Calculated properties

r2SCAN+rVV10 gives monoclinic ZrO₂ of space group P21/c doped with La (3.12% of cation sites) and Sc (3.12% of cation sites), compensated by vacancies on 1.56% of O sites (stress-free, one quasi-random Zr30LaScO63 cell) (remark: not checked against measurements) a shortest edge of the pseudocubic cell of 5.138 Å, a middle edge of the pseudocubic cell of 5.242 Å and a longest edge of the pseudocubic cell of 5.301 Å.
RPBE on rescaled r2SCAN geometries gives a freestanding 1.14-nm-thick (100)-oriented thin film of rhodium (Rh) (space group Fm3̄m) (6 atomic layers, with 6.9 Cl atoms/nm² adsorbed in an ordered layer on the top face) (remark: this method missed its lab check on elements' work functions) a work function (mean of the top and bottom faces) of 4.86 eV.
binary-encounter-Bethe (BEB) theory on G0W0 levels//ωB97X-D3(BJ) gives gaseous PI3 (name: phosphorus triiodide) (remark: not checked against measurements) a total electron-impact ionization cross section at 70 eV of 20.1 Å², a total electron-impact ionization cross section at 100 eV of 18.2 Å², a total electron-impact ionization cross section at 200 eV of 13.0 Å², a total electron-impact ionization cross section at 500 eV of 7.06 Å² and a total electron-impact ionization cross section at 1000 eV of 4.14 Å².
DD-r2SCAN predicts that Au on Si's site next to interstitial Si in diamond cubic Si (space group Fd-3m) (net spin 0 μB at charge +1 and 1 μB at charge 0) (remark: it has rearranged away from the named sites; one charge is never the lowest (negative U); such values missed their lab check) has a relaxation energy (charge +1, from the geometry of charge 0) of 0.19 eV.
hybrid DFT (HSE06) predicts that the complex formed by Ge incorporated on the Zr sublattice and Sc incorporated on the Zr sublattice in baddeleyite (zirconia) (charge 0, spin 1/2, about C1 symmetry, nucleus: Zr with 7 O at 2.04 to 2.33 Å, 2.17 Å from the atom with the most spin) (remark: a lower, rearranged state exists; the isotropic part is numerically unsure by about 3 MHz; the isotropic part lacks core polarization) has a principal ⁹¹Zr hyperfine value (smallest in size) of 12.0 MHz, a principal ⁹¹Zr hyperfine value (middle in size) of 14.0 MHz and a principal ⁹¹Zr hyperfine value (largest in size) of 14.5 MHz.
HSE06 ΔSCF on r2SCAN geometries gives an In atom (with a share of the trapped electrons; neighbours O at 2.05, 2.10 and 2.13 Å; nearest metal In at 2.75 Å; 1.56 Å from the defect) at an O vacancy with one H 2.5 Å away (charge -1; as H on metal; the missing O was bonded to 3 In; the metals nearest to the vacant site are In at 1.6 Å, In at 1.9 Å, In at 2.2 Å, Ga at 3.2 Å and In at 3.5 Å) in a-InGaO (In:Ga = 1:1) (remark: not checked against measurements; a learned potential made the glass; metals trap two of the electrons, and in HSE06 such forms are almost never as stable as charge +1; without the cell's charged background, about 0.2 eV higher per unit of positive charge) a core-level In 3d binding-energy shift (relative to its element's mean in the defect-free film) of -0.58 eV.
HSE06 (relaxed in HSE06) gives the N_O defect in a-In-Ga-Zn-O with a cation ratio of In:Ga:Zn = 1:2:1 (at an O site originally bonded to Ga at 1.82 Å, Ga at 1.87 Å, In at 2.08 Å) (remark: a learned potential made the glass; not checked against measurements, and a related check on crystals missed; the RPA puts such levels lower in energy; one site in one model; includes a lasting rearrangement of the glass) a transition level below conduction band (+1/-1) of 0.99 eV.
binary-encounter-Bethe (BEB) theory on G0W0 levels//ωB97X-D3(BJ) gives gaseous CF2ClCF2Cl (name: 1,2-dichlorotetrafluoroethane) (remark: not checked against measurements) a total electron-impact ionization cross section at 200 eV of 11.7 Å², a total electron-impact ionization cross section at 500 eV of 7.37 Å² and a total electron-impact ionization cross section at 1000 eV of 4.61 Å².